Computed values

| Compound | System | Method | Result |
|---|---|---|---|
| transition state of the gas-phase ligand exchange Rh(C2H4)2Cp + Al(CH3)3 → Rh(C2H4)2(CH3) + Al(CH3)2Cp | step 2 of 2 on the singlet surface | ωB97X-D3(BJ) | d(Rh–C) for the bond broken by the reaction 2.29 Å; Mayer bond order of the reaction's scissile Rh–C bond 0.87; d(Al–C) for the bond broken by the reaction 2.51 Å; Mayer bond order of the reaction's scissile Al–C bond 0.17; Rh–C distance (bond formed in the reaction) 2.07 Å; MBO(Rh–C) for the bond formed during the reaction 0.94 |
| the product complex of the gas-phase silylation Rh(EtCp)(CO)2 + SiH4 → Rh(SiH3)(CO)2 + EtCpH | singlet; EtCpH: 1-ethylcyclopentadiene | ωB97X-D3(BJ) | d(Rh–C) for the bond broken by the reaction 2.14 Å; Mayer bond order of the reaction's scissile Rh–C bond 2.15; d(H–Si) for the bond broken by the reaction 2.91 Å; Mayer bond order of the reaction's scissile H–Si bond 0.00; Rh–Si distance (bond formed in the reaction) 2.39 Å; MBO(Rh–Si) for the bond formed during the reaction 0.81 |
| the reactant complex of the gas-phase ligand exchange Rh(CH2CHCH2)(CO)2 + Si2H6 → RhH(CO)2 + CH2CHCH2SiH2SiH3 | singlet | ωB97X-D3(BJ) | d(Rh–C) for the bond broken by the reaction 2.16 Å; Mayer bond order of the reaction's scissile Rh–C bond 1.59; d(Si–H) for the bond broken by the reaction 1.49 Å; Mayer bond order of the reaction's scissile Si–H bond 0.94; Rh–H distance (bond formed in the reaction) 3.20 Å; MBO(Rh–H) for the bond formed during the reaction 0.00 |
| reactant complex of the gas-phase ligand exchange Rh(MeCp)(chd) + AlH3 → RhH(chd) + AlH2(MeCp) | singlet; chd: 1,3-cyclohexadiene | ωB97X-D3(BJ) | d(Rh–C) for the bond broken by the reaction 2.20 Å; Mayer bond order of the reaction's scissile Rh–C bond 1.91; d(Al–H) for the bond broken by the reaction 1.60 Å; Mayer bond order of the reaction's scissile Al–H bond 0.93; Rh–H distance (bond formed in the reaction) 3.41 Å; MBO(Rh–H) for the bond formed during the reaction 0.03 |
| gaseous Rh(C2H4) | name: (ethylene)rhodium | ωB97X-D3(BJ) | center–ligand internuclear distance R(Rh–C) 2.064 Å |
| gas-phase Rh(CH2CHCH2)3 + Si2H6 silylation product complex before separation into Rh(CH2CHCH2)2(SiH3) and SiH3CH2CHCH2 | S = 0 | ωB97X-D3(BJ) | d(Rh–C) for the bond broken by the reaction 2.22 Å; Mayer bond order of the reaction's scissile Rh–C bond 1.03; Si–Si distance (breaking bond) 3.96 Å; MBO of the breaking Si–Si bond 0.00; Rh–Si distance (bond formed in the reaction) 2.33 Å; MBO(Rh–Si) for the bond formed during the reaction 0.83 |
| the transition state of the gas-phase ligand exchange Rh(CH2CHCH2)3 + Si2H6 → RhH(CH2CHCH2)2 + CH2CHCH2SiH2SiH3 | singlet path | ωB97X-D3(BJ) | r_Rh–C (breaking bond) 2.41 Å; Mayer bond order for the Rh-C bond being cleaved 0.29; r_Si–H (breaking bond) 2.25 Å; Mayer bond order for the Si-H bond being cleaved 0.10; interatomic distance R(Rh-H) of the incipient bond 1.55 Å; Mayer bond order of the forming Rh-H bond 0.69 |
| transition state for the gas-phase ligand-exchange reaction Rh(CH2CHCH2)3 + BH3 → RhH(CH2CHCH2)2 + BH2CH2CHCH2 | step 1 of 2 on the singlet surface | ωB97X-D3(BJ) | d(Rh–C) for the bond broken by the reaction 2.15 Å; Mayer bond order of the reaction's scissile Rh–C bond 1.38; d(B–H) for the bond broken by the reaction 1.21 Å; Mayer bond order of the reaction's scissile B–H bond 0.93; Rh–H distance (bond formed in the reaction) 2.67 Å; MBO(Rh–H) for the bond formed during the reaction 0.03 |